{"formula": "surface-bound AlH(CH3)Br on aluminum-terminated Al3Ta(110)", "xc": "optB88-vdW//rev-vdW-DF2", "remark": "the same calculation in rev-vdW-DF2 missed its lab check on binding energies", "harmonic free energy of adsorption at 10 Pa (200 °C) [eV]": -0.66, "harmonic free energy of adsorption at 10 Pa (300 °C) [eV]": -0.39, "harmonic free energy of adsorption at 10 Pa (400 °C) [eV]": -0.12}
{"formula": "gas-phase reaction MoH2Cp2 + Si(NH2)3 → MoHCp2 + SiH(NH2)3", "case": "second reactant: a molecular model of a K centre, which is a threefold Si with an unpaired electron; surface modeled: silicon nitride", "xc": "ωB97X-D3(BJ)", "activation entropy at 298 K and 1 bar (from separated reactants, doublet path) [J/(mol K)]": -176.3, "zero-point contribution to the activation enthalpy (from separated reactants, doublet path) [kJ/mol]": 4.0}
{"formula": "neutral V atom interacting with a neutral Ni atom in vacuum", "case": "positive sign corresponds to δ+ on Ni, lowest electronic state obtained", "xc": "scalar-relativistic r2SCAN", "dipole moment (1.1 Å apart) [D]": -3.39, "dipole moment (1.2 Å apart) [D]": -0.65, "dipole moment (1.3 Å apart) [D]": -0.82, "dipole moment (1.4 Å apart) [D]": -1.04, "dipole moment (1.5 Å apart) [D]": -1.31, "dipole moment (1.6 Å apart) [D]": -1.56}
{"formula": "the gas-phase reaction WOBr2 → WBr2 + O", "xc": "a collision-limit estimate on CCSD(T)//PBE0-D3(BJ) with Lindemann falloff", "remark": "not checked against measurements; a ground state's spin is unsure", "log10 of an upper bound on the rate constant in s⁻¹ (300 °C, in 100 Pa of N2)": -52.3}
{"formula": "Ir(111) with adsorbed C2H6", "xc": "rev-vdW-DF2", "zero-point energy change on adsorption [eV]": -0.01, "net Bader charge on the adsorbate [e]": 0.01, "work function change on adsorption (one adsorbate per 1.03 nm²) [eV]": -0.33, "highest harmonic wavenumber of the adsorbate [cm-1]": 3014}
{"formula": "[Fe(H2O)6]³⁺(aq) + CO3²⁻(aq) ⇌ [Fe(HCO3)(OH)(H2O)4]⁺(aq) + H2O", "case": "ligand, in any protonation state: carbonate", "xc": "ωB97M-V/C-PCM//B3LYP-D4 with no outer waters", "remark": "the same calculation in ωB97M-V/SMD missed its lab check", "log10 of the binding constant at 25 °C": 53.6}
{"formula": "gaseous MgS⁻", "case": "doublet, anion of: magnesium monosulfide", "xc": "ωB97X-D3(BJ)", "Mg-S distance [Å]": 2.197}
{"formula": "Ru(10-15) with adsorbed C2H2", "xc": "rev-vdW-DF2", "remark": "this method missed its lab check", "adsorption energy (negative if bound) [eV]": -3.33, "formation energy (against CH4(g) and H2(g)) [eV]": 1.18}
{"formula": "gas-phase reaction SiI3OCH3 → SiI2OCH3 + I", "xc": "r2SCAN+rVV10//PBE0-D3(BJ)", "reaction enthalpy at 298 K [kJ/mol]": 278.0}
{"formula": "amorphous In-Ga-Zn oxide (In:Ga:Zn = 4:2:3)", "case": "O atom (bonded to 1 Ga and 2 Zn at 1.83 to 1.96 Å), defect-free, quenched sample 5", "xc": "r2SCAN with semicore states", "remark": "such values missed their lab check; a learned potential made the glass", "quadrupole coupling C_Q of ¹⁷O [MHz]": 5.03}
{"formula": "molybdenum cluster (5 atoms) on α-phase Al2O3(0001) (fluorinated, 15.3 μ-F per nm²)", "xc": "r2SCAN+rVV10", "remark": "this method missed its lab check; reactions weren't searched for, so a lower one may exist", "energy of a form that breaks surface bonds, relative to the lowest intact form [eV]": -0.87}
{"formula": "α-cristobalite SiO2(101) with 4.9 single silanols per nm²", "case": "etch step (*O)2SiF2 + SF4(g) → (*O)SiF3 + *OSF3 (SF4 breaking the Si-O back bond; once the site has reacted with 1 HF), 1.63 nm² cell", "xc": "transition-state theory on HSE06-D3(BJ)//r2SCAN+rVV10", "remark": "r2SCAN+rVV10 missed its lab check on barriers", "log10 of the rate of crossing the barrier in s⁻¹ (from the gas at 1 Torr, per free site, 25 °C)": -14.9, "log10 of the rate of crossing the barrier in s⁻¹ (from the gas at 1 Torr, per free site, 250 °C)": -8.6, "log10 of the rate of crossing the barrier in s⁻¹ (from the gas at 1 Torr, per free site, 600 °C)": -5.1, "log10 of the rate constant of crossing the barrier in s⁻¹ (from the adsorbed state, 25 °C)": -10.5, "log10 of the rate constant of crossing the barrier in s⁻¹ (from the adsorbed state, 250 °C)": -1.4, "log10 of the rate constant of crossing the barrier in s⁻¹ (from the adsorbed state, 600 °C)": 3.5}
{"formula": "elementary step cyclo[C(CH3)CH2CH2CH2CH]* → cyclo[C(CH3)CH2CH2CHCH]* + H* over Si-terminated PtSi(011) (lattice parameters b < a < c)", "xc": "RPBE//rev-vdW-DF2", "remark": "the saddle is mainly another motion than the bond's breaking", "activation barrier from the adsorbed reactant [eV]": 1.12, "energy of the transition state relative to the gas-phase reactant [eV]": 0.48}
{"formula": "tetragonal P42/nmc Hf0.5Zr0.5O2 with Sc and Ta substituting 3.12% and 3.12% of the cations, respectively", "case": "no applied stress, one SQS realization with cell contents Hf15Zr15ScTaO64", "xc": "DFT-LDA", "remark": "not checked against measurements", "shortest edge of the pseudocubic cell [Å]": 5.012, "middle edge of the pseudocubic cell [Å]": 5.013, "longest edge of the pseudocubic cell [Å]": 5.106}
{"formula": "gas-phase reaction HMe-amd → CH3NHC(CH3)N + CH3", "case": "HMe-amd: N,N'-dimethylacetamidine", "xc": "ωB97M(2)//PBE0-D3(BJ)", "reaction enthalpy at 298 K [kJ/mol]": 328.0}
{"formula": "Al(dmap)I2 adsorbed on Al/Ni-terminated NiAl(110)", "case": "dmap: 1-dimethylamino-2-propoxide", "xc": "rev-vdW-DF2", "remark": "a bond is so stretched that an adsorbate may be little more than its pieces; some starts fell apart, so it may be short-lived", "longest C-C bond length within the adsorbate [Å]": 1.54, "Al-O bond length within the adsorbate [Å]": 1.83, "C-O bond length within the adsorbate [Å]": 1.45, "longest C-N bond length within the adsorbate [Å]": 1.49, "Al-I bond length within the adsorbate [Å]": 2.55}